Simulation summary

Task: estimate the r²SCAN result for Hf4O [Fdd2].
Answer: imaginary dielectric function ε_2 (interband only) at 0.5 eV 29, imaginary dielectric function ε_2 (interband only) at 0.75 eV 34, imaginary dielectric function ε_2 (interband only) at 1 eV 32, imaginary dielectric function ε_2 (interband only) at 1.25 eV 27, imaginary dielectric function ε_2 (interband only) at 1.5 eV 22 and imaginary dielectric function ε_2 (interband only) at 2 eV 22

Task: estimate the r2SCAN+rVV10 result for Cs2PaU2S6 [C2/m].
Answer: spin splitting between the valence band edges 2.67 eV and energy separation between the spin-up and spin-down conduction band minima 0.44 eV

Q: What does r²SCAN give for Co2Se3 [R-3c]?
A: The reflectivity for light of wavelength 450 nm is 50 %, the reflectivity for light of wavelength 550 nm is 50 %, the reflectivity for light of wavelength 633 nm is 52 % and the reflectivity for light of wavelength 650 nm is 51 %.

Task: estimate the r2SCAN+U+rVV10 result for tetragonal Rb2MoOBr5 [I4mm].
Answer: Néel temperature 5.3 K, T_MFA 13 K, θ_CW -13 K, spin-wave bandwidth 6.6 meV and maximum magnon propagation speed 5.2 km s⁻¹

Q: What does r2SCAN+rVV10 give for monoclinic Rb2Ag2MgBr6 [C2/m]?
A: The effective mass of electrons along the crystallographic b axis is 0.30 mₑ, the electron effective mass along a direction 5° from [100] is 0.37 mₑ and the electron effective mass m_e* at 5° from the (001) normal is 0.44 mₑ.

Q: What does r2SCAN+rVV10 give for monoclinic Cs2KBP2 [C2/m]?
A: The average Cs Bader charge is 0.75 e, the average K Bader charge is 0.76 e, the average B Bader charge is -1.06 e and the average P Bader charge is -0.60 e.

Task: estimate the r²SCAN result for tetragonal EuNiAl4Si2 [P4/mmm].
Answer: partial DOS of Eu 5d states at E_F per eV and Eu atom 0.26, partial DOS of Eu 4f states at E_F per eV and Eu atom 0.25, partial DOS of Ni 3d states at E_F per eV and Ni atom 0.14, partial DOS of Al 3p states at E_F per eV and Al atom 0.12 and partial DOS of Si 3p states at E_F per eV and Si atom 0.20

Q: What does r²SCAN give for orthorhombic Mg3Pd2Au3 [Pmmm]?
A: The imaginary dielectric function ε_2 (interband only) at 3 eV is 8.0 and the imaginary dielectric function ε_2 (interband only) at 5 eV is 4.5.